keutschite (AgCu₂AsS₄)
functional: r2SCAN
average self-force constant of Ag: 49 N/m
average self-force constant of Cu: 59 N/m
average self-force constant of As: 231 N/m
average self-force constant of S: 130 N/m

Sr2NI (R-3m)
functional: r2SCAN and r2SCAN+rVV10
frequency of the highest polar LO mode: 422 1/cm

cubic K2LiAlF6 (Fm-3m), electrons
functional: r2SCAN+SOC
Seebeck coefficient α for a doping density of 1e+18/cm³ at room temperature: -420 uV/K
Seebeck coefficient α for a doping density of 1e+19/cm³ at room temperature: -228 uV/K
Seebeck coefficient α for a doping density of 1e+20/cm³ at room temperature: -76 uV/K

ScCuSi (#62)
functional: r2SCAN+SOC
remark: The undoped crystal's own electrons and holes change the coefficient by 10 μV/K or more up to 10²¹ per cm³ at 300 K, up to 10²¹ at 600 K and up to 10²¹ at 900 K, and the second set's often at heavier doping and lower temperature too. Those values hang on the overlap, and on giving electrons and holes the same relaxation time. r2SCAN can close a real gap. HSE06 gives these bands no gap
undoped conductivity σ divided by scattering time τ at room temperature: 88 ×10¹⁸ per Ω m s
undoped conductivity σ divided by scattering time τ at 600 K: 93 ×10¹⁸ per Ω m s
undoped conductivity σ divided by scattering time τ at 900 K: 100 ×10¹⁸ per Ω m s

K₂Sm₂IrO₇ (#167)
functional: r2SCAN
upper limit of the phonon spectrum: 708 1/cm
average phonon frequency: 297 1/cm
Debye temperature θD from the average phonon frequency: 570 K
widest gap in the phonon density of states: 53 1/cm
zero-point energy: 55.3 meV/atom
specific heat at constant volume at 298 K: 0.358 J/g·K

YBi3V4O16 (C222), holes
functional: HSE06+SOC
Seebeck coefficient α for a doping density of 1e+18/cm³ at 900 K: 736 uV/K
Seebeck coefficient α for a doping density of 1e+19/cm³ at 900 K: 538 uV/K
Seebeck coefficient α for a doping density of 1e+20/cm³ at 900 K: 339 uV/K
Seebeck coefficient α for a doping density of 1e+21/cm³ at 900 K: 141 uV/K

SrSnSe2 (Cm), electrons
functional: r2SCAN+SOC
remark: The undoped crystal's own electrons and holes change the coefficient by 10 μV/K or more up to 10¹⁸ per cm³ at 600 K and up to 10¹⁹ at 900 K, and the second set's often at heavier doping and lower temperature too. Those values hang on the gap, and on giving electrons and holes the same relaxation time. r2SCAN usually makes a gap too narrow. HSE06 gives these bands a gap of 0.62 eV
Seebeck coefficient α for a doping density of 1e+18/cm³ at room temperature: -366 uV/K
Seebeck coefficient α for a doping density of 1e+19/cm³ at room temperature: -178 uV/K
Seebeck coefficient α for a doping density of 1e+20/cm³ at room temperature: -59 uV/K

Bi₁₀Mo₃O₂₄ (#5)
functional: r2SCAN
remark: signs depend on the cell's orientation
nonlinear optical coefficient d23: 1.93 pm/V
nonlinear optical coefficient d14: -0.47 pm/V
nonlinear optical coefficient d16: -0.05 pm/V
nonlinear optical coefficient d22: 0.01 pm/V

Li₈TaNb₇O₂₄ (#146), free holes
functional: r2SCAN+SOC
Seebeck coefficient α for a doping density of 1e+18/cm³ at room temperature: 736 uV/K
Seebeck coefficient α for a doping density of 1e+19/cm³ at room temperature: 538 uV/K
Seebeck coefficient α for a doping density of 1e+20/cm³ at room temperature: 344 uV/K
Seebeck coefficient α for a doping density of 1e+21/cm³ at room temperature: 172 uV/K

Y₃Ir₂In₃ (#189)
functional: PBEsol+SOC
phonon energy at 50% accumulation of the 77 K electrical resistivity: 8.5 meV

GdRuO₄ (#15), at a temperature of 600 K
functional: r2SCAN
third-order anharmonic force in classically sampled thermal configurations as a percent of the harmonic force: 22
% of heat-carrying phonon scattering from 4ph processes: 8
percent of lattice heat conduction due to interband phonon tunneling: 10

YNbN2 (P63/mmc)
functional: r2SCAN
rms displacement of Y along c at 298 K: 0.058 Å
r.m.s. amplitude of thermal vibration of Y transverse to the c-axis at T = 298 K: 0.050 Å
rms displacement of Nb along c at 298 K: 0.042 Å
r.m.s. amplitude of thermal vibration of Nb transverse to the c-axis at T = 298 K: 0.046 Å
rms displacement of N along c at 298 K: 0.057 Å
r.m.s. amplitude of thermal vibration of N transverse to the c-axis at T = 298 K: 0.060 Å